DFT results

[PBEsol] AlB2-type vanadium diboride in P6/mmm, neutral N in an interstitial position, cell size N_atoms = 24: mean density of states in a window of roughly ±0.4 eV centred on E_F = 0.394 states/eV per atom
[PBEsol] Cd4HgSSe4 in R3m, (11-20) surface, 4.3 Å film: E_surf = 0.3 J/m2